First-principles data

r²SCAN predicts that La2Rh2Pd (Immm) has a calculated band gap of 0.00 eV.

HSE gives Cs₂Sc₂NpTe₆ (#12) a calculated band gap of 1.41 eV.

HSE gives NaHfAsSe (#160) a calculated band gap of 0.98 eV.

r²SCAN gives ScNiRuAl (#47) a calculated band gap of 0.00 eV.

r²SCAN+U gives Ra₃Nb₂VO₉ (#164) a calculated band gap of 1.12 eV.

HSE gives CuMnCr₄S₈ (#216) a calculated band gap of 0.00 eV.

HSE predicts that MgNbRuAl (#216) has a calculated band gap of 0.82 eV.

r²SCAN+rVV10 gives HfNbS₄ (#12) a calculated band gap of 0.00 eV.

HSE gives BaGa₂Ge₂ (#164) a calculated band gap of 0.00 eV.

HSE predicts that C₁₆H₁₃N₃O₅S (#2) has a calculated band gap of 3.20 eV.

HSE gives BaHgF₄ (#15) a calculated band gap of 4.49 eV.

HSE predicts that InSn₃Cl₇ (#12) has a calculated band gap of 3.15 eV.

HSE gives NiIn₂S₄ (nickel thioindate) (#74) a calculated band gap of 1.92 eV.

HSE gives Pb₄SnSe₅ (#166) a calculated band gap of 0.47 eV.

HSE gives Ca₂FeO₃Br (#129) a calculated band gap of 3.89 eV.

r²SCAN predicts that K2Ba(SO4)2 (R-3m) has a calculated band gap of 6.73 eV.